DFT results

Calculations on cubic K2CaBeF6 (Fm-3m) with GGA-PBE yield a magnetic moment of 0.0 μB/atom.
Calculations on tetragonal MnFeO2 (I4_1/a) with r²SCAN+U yield a density of 5.59 g/cm³ and an energy above competing phases of 24 meV/atom.
With r²SCAN, we obtain for hexagonal LiBa4AsSe3 (P6_3/mmc) a density of 4.77 g/cm³, an energy above competing phases of 2 meV/atom and a cohesive energy of 4.23 eV/atom.
Calculations on chalcopyrite AgAlSe2 (I-42d) with HSEsol yield a magnetic moment of 0.0 μB/atom.